First-principles data

According to DFT (LDA), TaGe2 (space group Fmmm) has a density of states within about 0.4 eV of the Fermi level of 0.289 states/eV per atom. According to DFT-HSE06, vanadium on the W site in W3Ag (space group Pm-3m) (sublattice concentration 1/24) has a density of states within about 0.4 eV of the Fermi level of 0.470 states/eV per atom. According to DFT-HSE06, Hf(Zr) (14-fold site) in Zr3AlN (space group Cmcm) (Hf doping level: 8.33%) has a density of states within about 0.4 eV of the Fermi level of 0.414 states/eV per atom. According to HISS, Ta4AlC3 MAX phase has a density of states within about 0.4 eV of the Fermi level of 0.266 states/eV per atom.